Crystal	Symmetry	System	Functional	Remark	Result	measured
CoI3	C2/m	uniaxial ε_[010] = +1.6%, ε⊥ = 0	rev-vdW-DF2	doubtful	electron band mass 1.11 m₀	-
CoCu2In4	R-3m	-	SevenNet-0 (machine-learned potential)	-	C11 67.91 GPa; C12 82.07 GPa; C13 67.66 GPa; C33 99.58 GPa; C44 -35.75 GPa	-
Pb3HfTi2O9	Pm	-	revTPSS	doubtful	electron band mass 1.02 m₀	-
SrSnTeO6	P312	-	mTASK	-	reciprocal of the direction-averaged inverse hole effective mass 5.076 m₀	-
Y5Ga3N8	C222	-	DFT (LDA)	-	calculated Eg (direct) 0.947 eV	-
CuRuFeAl	F-43m	-	DFT (LDA)	-	magnetic moment 0.66 μB per atom	-
CoV	Pm-3m	-	SCAN	-	mean Fermi speed 3.193 10⁵ m/s; spin polarization near the Fermi level 50.86 %; largest atomic spin magnetic moment 1.548 μB	-
SnS2	R-3m	-	HSE06+D3(BJ)	-	calculated energy band gap 2.28 eV	SnS2 (CdI2 type, P-3m1): band gap = 2.21 eV (single crystal, 300 K, indirect, allowed transitions, optical absorption)